DFT results

* TiSi2 (Cmcm), vacancy-assisted Mo migration, substituting for Ti, with an Ti vacancy partner, cell setting a < c < b, rich conditions bounded by the elemental phases or by spontaneous vacancy formation, other compounds neglected: RPBE on r2SCAN geometries (remark: the same calculation in r2SCAN missed its lab check; diffusion in real samples may be far faster) Q with thermal equilibrium vacancies (Ti-rich limit) 7.08 eV, Q with thermal equilibrium vacancies (Si-rich limit) 5.70 eV
* Zr (P63/mmc), K migration by the vacancy mechanism, on Zr's site, paired with a vacancy of Zr: PBEsol on r2SCAN geometries (remark: the same calculation in r2SCAN missed its lab check on differences between solutes) Q with thermal equilibrium vacancies 2.52 eV, Ea for diffusion at constant cv 0.34 eV
* IrSi (Pnma), vacancy-assisted Ni migration, at a Si lattice site with a paired Si vacancy, cell axes ordered b < a < c, rich limits bounded by the pure elements or by spontaneously forming vacancies, no competing compounds included: RPBE on r2SCAN geometries (remark: the same calculation in r2SCAN missed its lab check; an upper bound; diffusion in real samples may be far faster) Q with thermal equilibrium vacancies (Ir-rich limit) 2.16 eV, Q with thermal equilibrium vacancies (Si-rich limit) 3.49 eV
* ZrN (Fm-3m), vacancy-assisted Hf migration, Zr-substitutional, in a pair with V_Zr, rich limits at Δμi = 0 or zero vacancy formation energy, whichever is reached first, without other compounds: optB86b-vdW on r2SCAN geometries (remark: the same calculation in r2SCAN missed its lab check; diffusion in real samples may be far faster) Q with thermal equilibrium vacancies (Zr-rich limit) 7.35 eV, Q with thermal equilibrium vacancies (N-rich limit) 4.53 eV
* NbAl3 (I4/mmm), vacancy-assisted Ti migration, Al-substitutional, in a pair with V_Al, rich limits at Δμi = 0 or zero vacancy formation energy, whichever is reached first, without other compounds: RPBE on r2SCAN geometries (remark: the same calculation in r2SCAN missed its lab check; an upper bound; diffusion in real samples may be far faster) Q with thermal equilibrium vacancies (Nb-rich limit) 2.54 eV, Q with thermal equilibrium vacancies (Al-rich limit) 3.09 eV
* HfN (Fm-3m), vacancy-assisted In migration, N-substitutional, in a pair with V_N, rich limits at Δμi = 0 or zero vacancy formation energy, whichever is reached first, without other compounds: r2SCAN meta-GGA (remark: this method missed its lab check; diffusion in real samples may be far faster) Q with thermal equilibrium vacancies (Hf-rich limit) 2.80 eV, Q with thermal equilibrium vacancies (N-rich limit) 3.69 eV
* NiAl (Pm-3m), vacancy-assisted Zr migration, Zr on an Ni site next to an Ni vacancy, the lowest-energy complex having Zr shifted to Al's site, μ limits set by elemental references or spontaneous vacancies, other phases excluded: RPBE on r2SCAN geometries (remark: the same calculation in r2SCAN missed its lab check; an upper bound; diffusion in real samples may be far faster) Q with thermal equilibrium vacancies (Ni-rich limit) 3.16 eV, Q with thermal equilibrium vacancies (Al-rich limit) 2.11 eV
* MoP (P-6m2), vacancy-assisted Zn migration, Mo-substitutional, in a pair with V_Mo, rich limits at Δμi = 0 or zero vacancy formation energy, whichever is reached first, without other compounds: PBEsol on r2SCAN geometries (remark: the same calculation in r2SCAN missed its lab check; a structure wasn't relaxed in its final electronic state; a saddle isn't fully relaxed; diffusion in real samples may be far faster) Q with thermal equilibrium vacancies (Mo-rich limit) 6.17 eV, Q with thermal equilibrium vacancies (P-rich limit) 4.64 eV